| Compound | Symmetry | Functional | Result |
|---|---|---|---|
| AgCl6Cu2Ni | P-1, no. 2 | r2SCAN+U | Vzz(Ni) 1.31 ×10²¹ V/m²; asymmetry parameter of the electric field gradient at Ni 0.22; Ni NQCC (absolute value) 5.12 MHz; maximum nickel nuclear quadrupole resonance (NQR) frequency 2.58 MHz |
| double perovskite InO6ReSr2 | - | HSE06 | calculated smallest valence-to-conduction band separation at the same k-point 1.47 eV |
| MnRb2S4Si | Fddd, no. 70 | r2SCAN+rVV10 | site-averaged Mn spin moment (incl. induced contributions) 5 μB |
| FeK3O9Te2 | P-3m1, no. 164 | r2SCAN+U | size of the spin moment per iron atom with spin-orbit interaction included 4.02 μB |
| MnP2RuY | I-4m2, no. 119 | r²SCAN | largest sphere-integrated spin magnetisation 3.09 μB |
| BClO3Zn2 | R-3c, no. 167 | r²SCAN | B–O nearest-neighbor distance 1.37 Å; Zn–O nearest-neighbor distance 1.94 Å; Zn–Cl nearest-neighbor distance 2.28 Å |
| CdCl6KMn | C2/c, no. 15 | r2SCAN+U+rVV10 | electron DOS effective mass 8.5 m₀; effective conduction band density of states (300 K) 6.2e+20 per cm³; ΔE to next CB (same spin) 0.00 eV; energy separation to the opposite-spin conduction band minimum 2.55 eV; hole effective mass mh* 7.7 m₀; mdh* 4.7 m₀ |
| GeIr | P6_3/mmc, no. 194 | r²SCAN | density of states at the Fermi energy including spin-orbit interaction 0.37 per eV per atom |
| AuBaP | Cmcm, no. 63 | r2SCAN+rVV10 | ε2 at 3 eV excluding the intraband (Drude) term 14; ε2 at 5 eV excluding the intraband (Drude) term 8.1 |
| SrRhBi | P21/m | r2SCAN+rVV10 | unscreened intraband plasma energy 1.80 eV; lowest principal unscreened plasma frequency 0.67 eV; lowest plasmon energy 10.44 eV; opaque-surface solar absorptance α_sol 53 %; fraction of daylight transmitted by a 10-nm-thick film 31 %; width of the hyperbolic region 0.00 eV |
| ordered SrZn2Ge1.5Si0.5 | P-4m2, no. 115 | r²SCAN | Sr 4d PDOS at EF (states/eV/Sr atom) 0.14; Zn 3d PDOS at EF (states/eV/Zn atom) 0.012; Ge 4s PDOS at EF (states/eV/Ge atom) 0.024; Ge 4p PDOS at EF (states/eV/Ge atom) 0.34; Si 3p PDOS at EF (states/eV/Si atom) 0.31 |
| Au2NiTi | Pmmn, no. 59 | r²SCAN | bulk resistivity times mean free path along the axis where the product is largest 48.4 ×10⁻¹⁶ Ω m² |
| Cr4Ga3Mn2N3 | C2/c, no. 15 | r²SCAN | occupation n_3d per Cr atom 4.8; occupied Cr 3d band center relative to the Fermi level -2.83 eV; occupation n_3d per Mn atom 5.5; occupied Mn 3d band center relative to the Fermi level -3.29 eV; occupation n_4s per Ga atom 1.1; occupied Ga 4s band center relative to the Fermi level -6.93 eV |
| Au2Ga2MgZn2 | C2/m, no. 12 | r²SCAN | shear modulus μ 20.7 GPa; Young's modulus 57.6 GPa; Poisson coefficient 0.39; density 9.48 g/cc; bulk modulus 83.0 GPa; universal anisotropy index A^U 2.7 |
| Co4Zn3 | I4/mmm, no. 139 | r²SCAN | R at λ = 450 nm 54 %; R at λ = 550 nm 66 %; R at λ = 633 nm 67 %; R at λ = 650 nm 67 % |
| AcAgSeTe | R-3m, no. 166 | r2SCAN+rVV10 | average Bader volume per Ag atom 24.1 Å³; average Bader volume per Ac atom 26.0 Å³; average Bader volume per Te atom 38.9 Å³; average Bader volume per Se atom 35.6 Å³ |
| Ta5W2 | R-3m, no. 166 | r²SCAN | L* 76; color coordinate a* 0.00; CIELAB b* 0.00; chroma C* 1 |
| Ag2BaCl8Pu | P-1, no. 2 | r2SCAN+U | formation energy -1.7 eV per atom |
| Cd2Na3O6Ru | C2/m, no. 12 | r²SCAN | magnetic moment per atom 0.0 μB per atom |
| Sr4Ni3O9 | P321 | r2SCAN+U | calculated smallest valence-to-conduction band separation at the same k-point 1.69 eV |
| Ag2AlGeSe4 | I-4, no. 82 | r2SCAN+rVV10 | Ge NQCC (absolute value) 2.50 MHz; maximum germanium nuclear quadrupole resonance (NQR) frequency 0.417 MHz; Vzz(Se) 16.6 ×10²¹ V/m²; asymmetry parameter of the electric field gradient at Se 0.81 |
| AgAu2Mg2 | C2/m, no. 12 | r²SCAN | Vzz(Mg) 0.30 ×10²¹ V/m²; asymmetry parameter of the electric field gradient at Mg 0.02; Mg NQCC (absolute value) 1.45 MHz; maximum magnesium nuclear quadrupole resonance (NQR) frequency 0.434 MHz; Vzz(Ag) -6.26 ×10²¹ V/m²; asymmetry parameter of the electric field gradient at Ag 0.43 |
| AuScSe3Sn | Pnma, no. 62 | r2SCAN+rVV10 | Vzz(Sc) 1.77 ×10²¹ V/m²; asymmetry parameter of the electric field gradient at Sc 0.02; Sc NQCC (absolute value) 9.43 MHz; maximum scandium nuclear quadrupole resonance (NQR) frequency 2.02 MHz; Vzz(Sn) 13.9 ×10²¹ V/m²; asymmetry parameter of the electric field gradient at Sn 0.59 |
| AgCl6NaPd | P4_2nm, no. 102 | r²SCAN | formation energy -0.9 eV per atom |